DFT results

At the PET-OMat-S (machine-learned potential) level, Co2In3 in #164 shows an elastic constant C44 of 47.74 GPa, a Poisson's ratio (Hill average) of 0.291, a longitudinal speed of sound in a polycrystal of 4.322 km/s, a transverse speed of sound in a polycrystal of 2.348 km/s and an elastic Debye temperature of 297.9 K.
At the PET-MAD-S 1.6 (machine-learned potential) level, Sr2Rh3Zn in #166 shows an elastic constant C44 of 30.23 GPa, a Poisson's ratio (Hill average) of 0.329, a longitudinal speed of sound in a polycrystal of 4.297 km/s, a transverse speed of sound in a polycrystal of 2.170 km/s and an elastic Debye temperature of 271.4 K.
At the PET-MAD-S 1.6 (machine-learned potential) level, Sc2HfN2 in #166 shows an elastic constant C44 of 39.47 GPa and a Poisson's ratio (Hill average) of 0.254.
According to PET-OMat-S (machine-learned potential), ordered AlP0.4As0.4Sb0.2 in #119 has an elastic constant C44 of 48.01 GPa, a Poisson's ratio (Hill average) of 0.264, a Vickers hardness (empirical estimate) of 5.757 GPa, a longitudinal speed of sound in a polycrystal of 6.005 km/s, a transverse speed of sound in a polycrystal of 3.402 km/s and an elastic Debye temperature of 392.6 K.